Calculated properties

crystal & symmetry & system & method & remark & result \\
\hline
dinickel silicide & Pnma & vanadium-for-Si substitution, rich limits set by the pure elements or spontaneous vacancies, ignoring other compounds & optB86b-vdW on r2SCAN geometries & not checked against measurements & solution energy (Ni-rich, V from bulk V) -0.15 eV; solution energy (Si-rich, V from bulk V) 1.46 eV \\
niobium diboride & P6/mmm & Ti(Nb) center & RPBE on r2SCAN geometries & not checked against measurements & solution energy (against bulk Ti and bulk Nb) -1.09 eV \\
tungsten mononitride & Pm-3m & In(N) center & RPBE on r2SCAN geometries & not checked against measurements & solution energy (against bulk In and N2) 5.25 eV \\
TiTaN₂ & I4₁/amd & Ge(Ti) center, an ordered alloy & PBEsol on r2SCAN geometries & not checked against measurements & solution energy (against bulk Ge and bulk Ti) 5.40 eV \\
interstitially incorporated W in amorphous HfO₂ & - & charge +3, Fermi level at mid-gap, mean over cells' lowest sites & r²SCAN & not checked against measurements; a learned potential made the glass & solution energy (against bulk W) 2.03 eV; solution energy (against a free W atom) -5.90 eV \\
Ti₂CN & I4₁/amd & In(N) center, an ordered alloy & PBEsol on r2SCAN geometries & not checked against measurements & solution energy (against bulk In and N2) 9.68 eV \\
molybdenum hemicarbide & Pbcn & Zr(Mo) center & RPBE on r2SCAN geometries & not checked against measurements & solution energy (against bulk Zr and bulk Mo) -0.79 eV \\
zirconium boride & P6/mmm & Si(B) center & RPBE on r2SCAN geometries & not checked against measurements; may not be converged with the cell's size & solution energy (against bulk Si and bulk B) 2.14 eV \\
interstitially incorporated Li in amorphous Ru₃₇Ta₃₇N₂₆ & - & relaxed from the largest voids, mean over sites & r²SCAN & not checked against measurements; a learned potential made the glass & solution energy (against bulk Li) -0.23 eV \\
PtAl2 & Fm-3m & Sn on Al's site & RPBE on r2SCAN geometries & not checked against measurements & solution energy (against bulk Sn and bulk Al) 0.79 eV \\
rhodium monosilicide & Pnma & Brᵢ center, most stable site, Br taken from Br2 gas & r2SCAN+rVV10 on rescaled r2SCAN geometries & not checked against measurements; the lowest interstitial has a host atom off its site, which may take a high barrier to reach; the small cell strains the interstitial, raising its energy & solution energy (without zero-point energy) 5.48 eV; solution energy (with zero-point energy from r2SCAN) 5.50 eV \\
interstitially incorporated Rh in amorphous ZrO₂ & - & charge -1, Fermi level at mid-gap, mean over cells' lowest sites & r²SCAN & not checked against measurements; a learned potential made the glass & solution energy (against bulk Rh) 3.10 eV; solution energy (against a free Rh atom) -2.31 eV \\
tungsten silicide & I4/mmm & Ir(W) center & PBEsol on r2SCAN geometries & not checked against measurements; may not be converged with the cell's size & solution energy (against bulk Ir and bulk W) 1.22 eV \\
vanadium aluminium carbide & P6₃/mmc & oxygen trapped by the carbon vacancy, O next to 6 V, including the vacancy's formation, O taken from H2O with release of H2, removed C referred to the pure element & PBEsol on rescaled r2SCAN geometries & not checked against measurements & solution energy (without zero-point energy) 0.61 eV; solution energy (with zero-point energy from r2SCAN) 0.40 eV \\
interstitially incorporated Rh in amorphous Y₂Si₂O₇ & - & charge +3, Fermi level at mid-gap, mean over cells' lowest sites & DD-PBE0 on r2SCAN geometries & not checked against measurements; a learned potential made the glass & solution energy (against a free Rh atom) -1.21 eV \\
hafnium diboride & P6/mmm & Os(B) center & r²SCAN & not checked against measurements; may not be converged with the cell's size & solution energy (against bulk Os and bulk B) 6.91 eV \\
nickel monosilicide & Pnma & Brᵢ center, most stable site, Br takes a site of Si and pushes that atom out, Br next to 6 Ni and 3 Si, one Si atom moved from its own site to a site of Ni, host Ni displaced off the lattice sites, Br taken from Br2 gas & r2SCAN+rVV10 on rescaled r2SCAN geometries & not checked against measurements; the small cell strains the interstitial, raising its energy & solution energy (without zero-point energy) 5.37 eV; solution energy (with zero-point energy from r2SCAN) 5.39 eV \\
WC & P-6m2 & Be on W's site, rich limits set by the pure elements or spontaneous vacancies, ignoring other compounds & optB86b-vdW on r2SCAN geometries & not checked against measurements; may not be converged with the cell's size & solution energy (W-rich, Be from bulk Be) 4.57 eV; solution energy (C-rich, Be from bulk Be) 4.08 eV \\
Ta2C & P-3m1 & Pt on Ta's site, rich limits set by the pure elements or spontaneous vacancies, ignoring other compounds & RPBE on r2SCAN geometries & not checked against measurements & solution energy (Ta-rich, Pt from bulk Pt) 2.19 eV; solution energy (C-rich, Pt from bulk Pt) 1.20 eV \\
Na₂Si₂O₅ glass & - & one N2 molecule, at one cell's lowest site, centred 2.92 Å from the nearest atom of the undisturbed glass, closest contact N to Na 2.46 Å & r2SCAN+rVV10 & not checked against measurements; a learned potential made the glass; bonds of the glass change & solution energy (from the free gas, negative if bound) -0.33 eV; zero-point correction to the solution energy 0.04 eV \\
amorphous GeS2 & - & one CO molecule, at one cell's lowest site, centred 3.73 Å from the nearest atom of the undisturbed glass, closest contact O to S 3.42 Å & rev-vdW-DF2 on r2SCAN+rVV10 geometries & not checked against measurements; a learned potential made the glass & solution energy (from the free gas, negative if bound) -0.30 eV \\
ScAl & Pm-3m & W(Al) center & optB86b-vdW on r2SCAN geometries & not checked against measurements & solution energy (against bulk W and bulk Al) 0.57 eV \\
Ru₂Al₃ & I4/mmm & Be(Ru) center, rich limits set by the pure elements or spontaneous vacancies, ignoring other compounds & PBEsol on r2SCAN geometries & not checked against measurements & solution energy (Ru-rich, Be from bulk Be) 1.83 eV; solution energy (Al-rich, Be from bulk Be) 0.15 eV \\
trimolybdenum silicide & Pm-3n & Bi(Si) center & r²SCAN & not checked against measurements & solution energy (against bulk Bi and bulk Si) 3.84 eV \\
interstitially incorporated B in amorphous Ti₃₅Al₁₅N₅₀ & - & relaxed from the largest voids, mean over sites & r²SCAN & not checked against measurements; a learned potential made the glass; the glass settled further at some sites & solution energy (against bulk B) 0.67 eV \\
one additional In atom in a densified amorphous SiO₂ network & - & charge +3, Fermi level at mid-gap, mean over cells' lowest sites & r2SCAN+rVV10 on r2SCAN geometries & not checked against measurements; the glass is a bond-switching model & solution energy (against bulk In) 5.23 eV; solution energy (against a free In atom) 2.58 eV \\
rhodium aluminide & Pm-3m & Ir(Rh) center, rich limits set by the pure elements or spontaneous vacancies, ignoring other compounds & PBEsol on r2SCAN geometries & not checked against measurements & solution energy (Rh-rich, Ir from bulk Ir) 0.31 eV; solution energy (Al-rich, Ir from bulk Ir) -1.63 eV \\
interstitially incorporated In in amorphous Ta₃N₅ & - & charge +3, Fermi level at mid-gap, mean over cells' lowest sites & PBEsol on r2SCAN geometries & not checked against measurements; a learned potential made the glass & solution energy (against bulk In) -1.31 eV; solution energy (against a free In atom) -4.04 eV \\
niobium disilicide & P6₂22 & Sn(Si) center, rich limits set by the pure elements or spontaneous vacancies, ignoring other compounds & RPBE on r2SCAN geometries & not checked against measurements & solution energy (Nb-rich, Sn from bulk Sn) 0.75 eV; solution energy (Si-rich, Sn from bulk Sn) 1.54 eV \\
TaN & P-62m & Zn on N's site & optB86b-vdW on r2SCAN geometries & not checked against measurements; may not be converged with the cell's size & solution energy (against bulk Zn and N2) 7.99 eV \\
dipalladium silicide & P-62m & Reᵢ center & PBEsol on r2SCAN geometries & not checked against measurements; it pushes an atom of Pd off its site & solution energy (against bulk Re) 2.75 eV \\
titanium(IV) carbide & Fm-3m & Nᵢ center, most stable site, N taken from N2 gas & PBEsol on rescaled r2SCAN geometries & not checked against measurements; the lowest interstitial has a host atom off its site, which may take a high barrier to reach; in the undisturbed crystal it would dissolve less, bind to vacancies much more strongly and perhaps move faster & solution energy (without zero-point energy) 0.69 eV; solution energy (with zero-point energy from r2SCAN) 0.72 eV \\